DFT results

Crystal  Symmetry  System  Functional  Remark  Surface energy σ [J/m^2]
La2Ni2Zn (001)  Immm  treated as non-magnetic  r2SCAN meta-GGA  -  0.94
Li2TiN2  Pmma  (001) surface  r2SCAN meta-GGA  -  1.08
As2SnSr (10-1)  C2/c  -  r2SCAN+rVV10  may be polar  0.71
Sr23HgZr4O32  Cmmm  (001) surface  r2SCAN meta-GGA  -  0.65
RbKPbSnBr2Cl4  P-1  (010) surface  r2SCAN+rVV10  -  0.22
V3NiO  Cmcm  (150) surface, no spin  r2SCAN meta-GGA  perhaps lowered by a distortion  1.87
BiSc3S6  P21/m  (20-1) surface  r2SCAN meta-GGA  -  0.46
Zn3SbTe2  Cmc21  (021) surface  r2SCAN+rVV10  -  0.40
X1-La2O5Si (100)  -  -  r2SCAN meta-GGA  -  0.93
B8IIr6Pt2 (001)  C2/m  -  r2SCAN meta-GGA  -  0.02
Sc2InGe2  P4/mbm  (211) surface  r2SCAN meta-GGA  -  0.77
GdHfLa2NO5 (021)  Cmc21  -  r2SCAN meta-GGA  may be polar  1.28
CsK7 (111)  Fm-3m  -  r2SCAN meta-GGA  -  0.10
CaH2 (0001)  P-3m1  -  r2SCAN+rVV10  -  0.09
SnGe4Si5  I-4  (130) surface  r2SCAN meta-GGA  -  1.27
CuHgBeAlTe4  I-4  (001) surface  r2SCAN+rVV10  -  0.51